GaSnZr (space group Cmcm, orthorhombic) was studied in r2SCAN, where its Fermi-level density of states g(EF) in the presence of SOC equals 0.47 per eV per atom.
YSc2AlN (space group P4/mmm) was studied in r2SCAN, where its Vzz(Y) equals -12.9 ×10²¹ V/m², its (Vxx − Vyy)/Vzz at the Y site equals 0.00, its Vzz(Sc) equals -8.01 ×10²¹ V/m², its (Vxx − Vyy)/Vzz at the Sc site equals 0.01, its magnitude of e²qQ/h at the Sc site equals 42.6 MHz and its maximum scandium nuclear quadrupole resonance (NQR) frequency equals 9.13 MHz.
Ga2Mg3Pd3 (space group Cmcm, orthorhombic) was studied in r2SCAN, where its electron occupation of the 4d subshell per palladium atom equals 9.5, its EF-referenced center of mass of the occupied Pd 4d partial DOS equals -3.46 eV, its electron occupation of the 4s subshell per gallium atom equals 1.4, its EF-referenced center of mass of the occupied Ga 4s partial DOS equals -6.59 eV, its electron occupation of the 4p subshell per gallium atom equals 2.7 and its EF-referenced center of mass of the occupied Ga 4p partial DOS equals -3.15 eV.
Ga3Ir4Mn (space group I4/mmm, tetragonal) was studied in r2SCAN, where its average volume per atom equals 13.8 Å³ per atom.